First-principles data

CdAlGaS4 (cadmium aluminum gallium sulfide) in I-4, tetragonal by PBEsol+D3(BJ) → m_e* 0.24 m0
(100)-oriented Si3GeSn2 surface in Imm2, orthorhombic, 6.2 Å layer with hydrogen surface passivation by PBEsol → conduction band minimum below the vacuum level 3.6 eV
ordered W0.5Mo0.5Si2 in C2/m, monoclinic by rev-vdW-DF2 → electronic density of states near the Fermi level (within about 0.4 eV) 0.120 states/eV per atom
(100)-oriented Li3Cl2I surface in I4/mmm, tetragonal, 9.7 Å thick layer by LDA (remark: doubtful: the cell's symmetry or starting geometry may have kept it from a lower structure) → surface energy per unit area 0.3 J m-2
ordered InSe0.5S0.5 in P3m1, trigonal, sheet, 1L by HSE06@PBE (remark: doubtful) → conduction band minimum below the vacuum level 4.3 eV
PbLi2GeSe4 in I-4, tetragonal by PBE → computed largest energy gap near the Fermi level 0.575 eV, computed E_LUMO − E_HOMO 0.575 eV
TiN (titanium nitride), (110) facet, 9.0 Å thick layer by r²SCAN → surface energy per unit area 2.9 J m-2
(001)-oriented α-cristobalite silica surface, 12.4 Å thick layer by r²SCAN+D4 (remark: doubtful: it includes the strain energy of another functional's geometry) → surface energy per unit area 2.2 J m-2 [lab value: SiO2 (amorphous): mean surface energy = 0.27 J/m² (surface enthalpy)]